Simulation summary

TiN(100) (clean surface), reaction [C4H9S]* + AlH3(NMe3) → H* + [C4H9S]AlH2(NMe3) (AlH3(NMe3) = trihydrido(trimethylamine)aluminium) at a full inhibitor layer of butanethiol (bound by BuSH → C4H9S* + ½ H2; 5.6 per nm²), 1.78 nm² cell by r2SCAN+rVV10 (remark: not checked against measurements; a higher saddle may lie on the way; from a constrained structure, not a true saddle; the reference layer relaxed to a lower form; the top is only an upper limit; the top may be a constrained point on the way into the layer) -> transition-state energy (relative to the separated reactants) 1.43 eV
non-crystalline HfO2 with 6.7 surface OH groups per square nanometer, reaction [CH3S]* + HfCl4 → Cl* + [CH3S]HfCl3 at a full inhibitor layer of methanethiol (bound by MeSH + OH* → CH3S* + H2O; 3.3 per nm²), 1.19 nm² cell by HSE06-D3(BJ)//r2SCAN+rVV10 (remark: not checked against measurements; from a constrained structure, not a true saddle; one patch of a glass that a learned potential made; the constraint may raise the top; the products lie above the transition state) -> transition-state energy (relative to the separated reactants) -0.69 eV
bare Cu(111) slab, reaction Mn(iPr-amd)2 → C16H33MnN4* + H* (by C-H scission; Mn(iPr-amd)2 = bis(N,N'-diisopropylacetamidinato)manganese), 1.48 nm² cell by optB88-vdW//r2SCAN+rVV10 (remark: r2SCAN+rVV10 missed its lab check on barriers; crowded by its periodic images) -> transition-state energy (relative to the separated reactants) -1.07 eV
bare W(110) slab, reaction MoCp2H2 → C10H11Mo* + H* (by C-H scission; MoCp2H2 = bis(cyclopentadienyl)dihydridomolybdenum) at a full inhibitor layer of aniline (bound by aniline → C6H6N* + ½ H2; 2.7 per nm²), 1.48 nm² cell by rev-vdW-DF2//r2SCAN+rVV10 (remark: not checked against measurements; an unconfirmed saddle; the inhibitors move aside, over an unknown barrier) -> transition-state energy (relative to the separated reactants) 0.64 eV, activation barrier (from the adsorbed state) 1.44 eV
bare Ru(0001) slab, reaction RuO4 → RuO4* (between the inhibitors) at a full inhibitor layer of 1-hexyne (bound by BuCCH → C6H9* + ½ H2; 6.3 per nm²), less one molecule per cell,, 1.57 nm² cell by rev-vdW-DF2//r2SCAN+rVV10 (remark: not checked against measurements; the top may be a constrained point on the way into the layer) -> transition-state energy (relative to the separated reactants) -0.36 eV
amorphous SiO2 with 4.1 OH per nm², reaction O-[C5H10F3Si]* + Ru(EtCp)2 → O-Ru(EtCp)* + [C5H10F3Si]EtCp (Ru(EtCp)2 = bis(ethylcyclopentadienyl)ruthenium) at a full inhibitor layer of (dimethylamino)dimethyl(3,3,3-trifluoropropyl)silane (bound by SiMe2(C2H4CF3)(NMe2) + H* → SiC5H10F3* + C2H7N; 2.1 per nm²), 1.45 nm² cell by rev-vdW-DF2//r2SCAN+rVV10 (remark: not checked against measurements; a higher saddle may lie on the way; one patch of a glass that a learned potential made; the slab has a lower form) -> transition-state energy (relative to the separated reactants) 2.71 eV, activation barrier (from the adsorbed state) 3.39 eV